First-principles data

When a Cl-for-O substitution in niobium monoxide (space group Pm-3m) (1 of 12 replaced) is calculated with HSE06, the substitution energy is 5.56 eV.
When a Pd-for-Ti substitution in HfGa2-type TiAl₂ (1 of 8 replaced) is calculated with r2SCAN, the substitution energy is 0.22 eV.
When a K-for-Na substitution in Na₂LiAu₃ (space group P6₃/mmc) (1 of 12 replaced) is calculated with HSE06, the substitution energy is 0.55 eV.
We ran r2SCAN on a Mn-for-Co substitution in LaIrCoSi₂ (space group I-4m2) (1 of 5 replaced) and found that its substitution energy is 0.50 eV.
When a F-for-O substitution (next to 2 Bi and 1 In) in InBiO₄ (space group P2/c) (1 of 16 replaced) is calculated with r2SCAN, the substitution energy is -1.73 eV.
When a Hf-for-Y substitution in CaY₂O₄ (space group Cmcm) (1 of 8 replaced) is calculated with r2SCAN (remark: doubtful), the substitution energy is 1.19 eV.
We ran HSE06 on Co substituting for Cr in WMo3CrC5 (space group Amm2) (1 in 5) and found that its substitution energy is 1.61 eV.
We ran r2SCAN on a Zn-for-Al substitution in ZrAgAl (space group P6₃/mmc) (1 of 12 replaced) and found that its substitution energy is 0.40 eV.
We ran r2SCAN+rVV10 on a Co-for-Ir substitution (site 2 of 2) in TaIr (space group Pmma) (1 of 12 replaced) and found that its substitution energy is 1.40 eV.
We ran rVV10 on a Br-for-S substitution (site 4 of 7) in Hf₃TaS₇Se (space group P3m1) (1 of 28 replaced) and found that its substitution energy is -0.41 eV.
We ran r2SCAN+rVV10 on a Zn-for-Cu substitution in Cu₂GeS₂Se (space group Imm2) (1 of 10 replaced) and found that its substitution energy is -0.21 eV.
When a Hf-for-Zr substitution (17-fold site) in Zr₅Ga₃O (space group P6₃/mcm) (1 of 20 replaced) is calculated with PBEsol, the substitution energy is 0.24 eV.
We ran r2SCAN on Cd substituting for Ga in Nb2GaC MAX phase (space group P63/mmc) (1 in 8) and found that its substitution energy is 1.06 eV.
When an As-for-S substitution (site 1 of 6) in NbWMoS₆ (space group P3m1) (1 of 24 replaced) is calculated with mBEEF (remark: doubtful: it includes the strain energy of another functional's geometry), the substitution energy is 2.16 eV.
When Zn substituting for Al (13-fold site) in Ru5Al6 (space group C2/m) (1 in 18) is calculated with r2SCAN, the substitution energy is 1.55 eV.
We ran MACE-MPA-0 (machine-learned potential) on a Bi-for-Te substitution (4-fold site) in Tl₂SnTe₅ (space group Fmmm) (1 of 20 replaced) (remark: doubtful) and found that its substitution energy is -0.08 eV.